Cu2SiO3(011) surface (P2_12_12_1) by r2SCAN meta-GGA => surface energy 0.59 J/m²
Cu2CdGeTe2Se2 (C2), interstitial Zn atom (Zn_i) by r2SCAN+rVV10, against HSE06's band edges => defect's donor level, below the conduction-band bottom 0.16 eV, defect's deepest level, from the nearer band edge 0.16 eV
Pd5PbP(111) surface (P4/mmm) by r2SCAN meta-GGA => surface energy 1.18 J/m²
Zr6FeTe2(21-30) surface (P-62m) by r2SCAN meta-GGA => surface energy 1.29 J/m²